First-principles data

## CaY2Pd3 (space group P4/mmm)
r2SCAN meta-GGA results
electrons per atom (filled shells, Y 4d): 2.0
band centre from the Fermi level (filled shells, Y 4d): -2.51 eV
electrons per atom (filled shells, Pd 4d): 9.4
band centre from the Fermi level (filled shells, Pd 4d): -3.28 eV

## LaCoCu (space group P2_1/c)
r2SCAN meta-GGA results
electrons per atom (filled shells, La 5d): 2.5
band centre from the Fermi level (filled shells, La 5d): -2.25 eV
electrons per atom (filled shells, La 4f): 0.2
band centre from the Fermi level (filled shells, La 4f): -1.62 eV
electrons per atom (filled shells, Co 3d): 7.8
band centre from the Fermi level (filled shells, Co 3d): -1.95 eV

## Bi4As3Se (space group Pm)
r²SCAN+rVV10 results
electrons per atom (filled shells, Bi 6s): 1.9
band centre from the Fermi level (filled shells, Bi 6s): -11.30 eV
electrons per atom (filled shells, Bi 6p): 2.6
electrons per atom (filled shells, As 4s): 1.8
band centre from the Fermi level (filled shells, As 4s): -11.04 eV
electrons per atom (filled shells, As 4p): 3.6

## Al(SO4)(OH) (space group C2/c)
r2SCAN meta-GGA results
electrons per atom (filled shells, O 2p): 5.0
band centre from the valence band top (filled shells, O 2p): -3.30 eV

## AgAl2O(BO3)2 (space group C2)
r2SCAN meta-GGA results
electrons per atom (filled shells, Ag 4d): 9.4
band centre from the valence band top (filled shells, Ag 4d): -2.35 eV
electrons per atom (filled shells, Al 3p): 0.7
band centre from the valence band top (filled shells, Al 3p): -3.57 eV
electrons per atom (filled shells, B 2p): 1.0
band centre from the valence band top (filled shells, B 2p): -4.83 eV

## Ca2Ag2Zn15 (space group R-3m)
r2SCAN meta-GGA results
electrons per atom (filled shells, Ag 4d): 9.9
band centre from the Fermi level (filled shells, Ag 4d): -5.31 eV
electrons per atom (filled shells, Zn 3d): 10
band centre from the Fermi level (filled shells, Zn 3d): -7.73 eV

## Ba3Eu2MoO9 (space group C2/m)
r2SCAN meta-GGA results
electrons per atom (filled shells, Ba 5p): 5.9
band centre from the valence band top (filled shells, Ba 5p): -12.37 eV
electrons per atom (filled shells, Eu 5d): 1.3
band centre from the valence band top (filled shells, Eu 5d): -3.16 eV
electrons per atom (filled shells, Eu 4f): 6.2
band centre from the valence band top (filled shells, Eu 4f): -1.20 eV

## C16H12Cl3NO4 (space group P1)
r²SCAN+rVV10 results
electrons per atom (filled shells, C 2p): 2.7
band centre from the valence band top (filled shells, C 2p): -4.81 eV
electrons per atom (filled shells, H 1s): 0.7
band centre from the valence band top (filled shells, H 1s): -5.60 eV
electrons per atom (filled shells, O 2p): 4.4
band centre from the valence band top (filled shells, O 2p): -3.70 eV

## Sc6RuIn3 (space group P2_1/m)
r2SCAN meta-GGA results
electrons per atom (filled shells, In 5p): 2.6
band centre from the Fermi level (filled shells, In 5p): -2.31 eV

## Sc5InSi2 (space group I4/mcm)
r2SCAN meta-GGA results
electrons per atom (filled shells, Si 3p): 3.3
band centre from the Fermi level (filled shells, Si 3p): -2.80 eV

## ZrTa2Te6 (space group C2/m)
r²SCAN+rVV10 results
electrons per atom (filled shells, Zr 4d): 3.0
band centre from the Fermi level (filled shells, Zr 4d): -2.86 eV
electrons per atom (filled shells, Ta 5d): 4.0
band centre from the Fermi level (filled shells, Ta 5d): -2.87 eV
electrons per atom (filled shells, Te 5s): 1.8
band centre from the Fermi level (filled shells, Te 5s): -11.56 eV

## FeTiMoO6 (space group P4_2nm)
r²SCAN+U results
electrons per atom (filled shells, Fe 3d): 6.1
band centre from the valence band top (filled shells, Fe 3d): -3.74 eV
electrons per atom (filled shells, Ti 3d): 1.9
band centre from the valence band top (filled shells, Ti 3d): -4.65 eV
electrons per atom (filled shells, Mo 4d): 3.3
band centre from the valence band top (filled shells, Mo 4d): -5.71 eV

## Rb3Cu2PdF9 (space group C2)
r²SCAN+U results
electrons per atom (filled shells, Rb 4p): 6.0
band centre from the valence band top (filled shells, Rb 4p): -8.73 eV
electrons per atom (filled shells, Cu 3d): 9.1
band centre from the valence band top (filled shells, Cu 3d): -3.62 eV
electrons per atom (filled shells, Pd 4d): 8.3
band centre from the valence band top (filled shells, Pd 4d): -1.91 eV

## Fr2KGaCl6 (space group Fm-3m)
r²SCAN+rVV10 results
electrons per atom (filled shells, K 3p): 6.0
band centre from the valence band top (filled shells, K 3p): -11.30 eV
electrons per atom (filled shells, Ga 4s): 0.9
band centre from the valence band top (filled shells, Ga 4s): -7.01 eV
electrons per atom (filled shells, Ga 4p): 1.6
electrons per atom (filled shells, Cl 3p): 5.6

## CsCdGaF6 (space group Imma)
r2SCAN meta-GGA results
electrons per atom (filled shells, Cs 5p): 6.0
band centre from the valence band top (filled shells, Cs 5p): -5.05 eV
electrons per atom (filled shells, Cd 4d): 9.9
band centre from the valence band top (filled shells, Cd 4d): -4.85 eV
electrons per atom (filled shells, Ga 4s): 0.4
band centre from the valence band top (filled shells, Ga 4s): -5.91 eV

## C4H4CuN3O3 (space group Pnma)
r²SCAN+rVV10 results
electrons per atom (filled shells, Cu 3d): 9.6
band centre from the valence band top (filled shells, Cu 3d): -1.03 eV
electrons per atom (filled shells, C 2p): 2.4
band centre from the valence band top (filled shells, C 2p): -6.31 eV
electrons per atom (filled shells, O 2p): 4.5
band centre from the valence band top (filled shells, O 2p): -4.76 eV

## Bi(SH)S (space group Pnma)
r²SCAN+rVV10 results
electrons per atom (filled shells, Bi 6s): 1.9
band centre from the valence band top (filled shells, Bi 6s): -9.67 eV
electrons per atom (filled shells, Bi 6p): 2.2
electrons per atom (filled shells, H 1s): 0.5
band centre from the valence band top (filled shells, H 1s): -4.96 eV
electrons per atom (filled shells, S 3p): 4.6

## Cs2BaThSe4 (space group P2/m)
r²SCAN+rVV10 results
electrons per atom (filled shells, Cs 5p): 6.0
band centre from the valence band top (filled shells, Cs 5p): -8.07 eV
electrons per atom (filled shells, Ba 5p): 6.0
band centre from the valence band top (filled shells, Ba 5p): -11.85 eV
electrons per atom (filled shells, Th 6d): 2.2
electrons per atom (filled shells, Th 5f): 0.6

## MgUB2O7 (space group Pbcm)
r2SCAN meta-GGA results
electrons per atom (filled shells, O 2p): 4.8
band centre from the valence band top (filled shells, O 2p): -2.47 eV

## Tl4O3 (space group P2_1/m)
r²SCAN+rVV10 results
electrons per atom (filled shells, Tl 6s): 1.4
band centre from the valence band top (filled shells, Tl 6s): -4.29 eV
electrons per atom (filled shells, Tl 6p): 0.9
band centre from the valence band top (filled shells, Tl 6p): -3.33 eV
electrons per atom (filled shells, O 2p): 4.9
band centre from the valence band top (filled shells, O 2p): -2.51 eV

## HfTi2Zn3 (space group P-3m1)
r2SCAN meta-GGA results
electrons per atom (filled shells, Hf 5d): 3.8
band centre from the Fermi level (filled shells, Hf 5d): -2.02 eV
electrons per atom (filled shells, Ti 3d): 3.1
band centre from the Fermi level (filled shells, Ti 3d): -1.32 eV
electrons per atom (filled shells, Zn 3d): 9.9
band centre from the Fermi level (filled shells, Zn 3d): -7.36 eV

## Eu2CdAs2 (space group Cmc2_1)
r²SCAN+rVV10 results
electrons per atom (filled shells, Eu 5d): 1.6
electrons per atom (filled shells, Eu 4f): 6.9
band centre from the Fermi level (filled shells, Eu 4f): -0.35 eV
electrons per atom (filled shells, Cd 4d): 9.9
band centre from the Fermi level (filled shells, Cd 4d): -9.76 eV
electrons per atom (filled shells, As 4s): 1.5

## C12H22O6Zn (space group P-1)
r²SCAN+rVV10 results
electrons per atom (filled shells, Zn 3d): 10
band centre from the valence band top (filled shells, Zn 3d): -3.96 eV
electrons per atom (filled shells, H 1s): 0.6
band centre from the valence band top (filled shells, H 1s): -5.21 eV
electrons per atom (filled shells, C 2p): 2.8
band centre from the valence band top (filled shells, C 2p): -4.99 eV

## ordered Hf0.5Zr4.5Zn (space group P4/mmm)
r2SCAN meta-GGA results
electrons per atom (filled shells, Hf 5d): 3.0
band centre from the Fermi level (filled shells, Hf 5d): -1.48 eV
electrons per atom (filled shells, Zr 4d): 3.2
band centre from the Fermi level (filled shells, Zr 4d): -1.38 eV
electrons per atom (filled shells, Zn 3d): 9.9
band centre from the Fermi level (filled shells, Zn 3d): -6.81 eV

## Ca3Ag8Au (space group R3m)
r2SCAN meta-GGA results
electrons per atom (filled shells, Ag 4d): 9.9
band centre from the Fermi level (filled shells, Ag 4d): -5.06 eV
electrons per atom (filled shells, Au 5d): 9.8
band centre from the Fermi level (filled shells, Au 5d): -4.01 eV

## La3AcO4Cl4 (space group Pmm2)
r2SCAN meta-GGA results
electrons per atom (filled shells, La 5d): 1.2
band centre from the valence band top (filled shells, La 5d): -1.79 eV
electrons per atom (filled shells, La 4f): 0.2
band centre from the valence band top (filled shells, La 4f): -0.88 eV
electrons per atom (filled shells, Ac 6d): 1.1
band centre from the valence band top (filled shells, Ac 6d): -1.89 eV

## Ce2MgCu2 (space group P4/mbm)
r2SCAN meta-GGA results
electrons per atom (filled shells, Ce 5d): 2.6
band centre from the Fermi level (filled shells, Ce 5d): -1.82 eV
electrons per atom (filled shells, Ce 4f): 1.1
band centre from the Fermi level (filled shells, Ce 4f): -0.34 eV
electrons per atom (filled shells, Cu 3d): 9.7
band centre from the Fermi level (filled shells, Cu 3d): -3.39 eV

## La2CoCrO6 (space group P2_1/c)
r²SCAN+U results
electrons per atom (filled shells, La 5d): 1.1
band centre from the valence band top (filled shells, La 5d): -3.53 eV
electrons per atom (filled shells, La 4f): 0.2
band centre from the valence band top (filled shells, La 4f): -2.56 eV
electrons per atom (filled shells, Co 3d): 7.1
band centre from the valence band top (filled shells, Co 3d): -3.29 eV

## Sc5Pd2Pt5 (space group C2/m)
r2SCAN meta-GGA results
electrons per atom (filled shells, Sc 3d): 1.8
band centre from the Fermi level (filled shells, Sc 3d): -2.95 eV
electrons per atom (filled shells, Pd 4d): 9.3
band centre from the Fermi level (filled shells, Pd 4d): -3.27 eV
electrons per atom (filled shells, Pt 5d): 9.0
band centre from the Fermi level (filled shells, Pt 5d): -3.59 eV

## C21H14ClFO2 (space group P-1)
r²SCAN+rVV10 results
electrons per atom (filled shells, Cl 3p): 5.1
band centre from the valence band top (filled shells, Cl 3p): -3.05 eV
electrons per atom (filled shells, F 2p): 5.3
band centre from the valence band top (filled shells, F 2p): -6.14 eV

## Ba2Sr2Ga3 (space group C2/m)
r2SCAN meta-GGA results
electrons per atom (filled shells, Ba 5p): 5.9
band centre from the Fermi level (filled shells, Ba 5p): -14.15 eV
electrons per atom (filled shells, Ga 4s): 1.6
band centre from the Fermi level (filled shells, Ga 4s): -5.60 eV
electrons per atom (filled shells, Ga 4p): 2.8
band centre from the Fermi level (filled shells, Ga 4p): -1.12 eV

## ordered Hf2.5Ti2.5Ge3 (space group Amm2)
r2SCAN meta-GGA results
electrons per atom (filled shells, Ge 4p): 3.1
band centre from the Fermi level (filled shells, Ge 4p): -3.24 eV